Compound & Functional & Reactant Zr-C distance to the leaving group [Å] & Σ(Wiberg-Mayer bond orders) to the leaving ligand & Reciprocal of the compliance constant of the bond that breaks [N/m] & q$_{Bader}$(LG), reactant (LG = leaving group) [e] & ΔE$_{elec}$ for dissociation into unrelaxed fragments [kJ mol⁻¹] \\
\hline
gas-phase reaction ZrPhCl3 → ZrCl3 + Ph & PBE0-D3(BJ) & 2.168 & 0.89 & 214 & -0.46 & 363 \\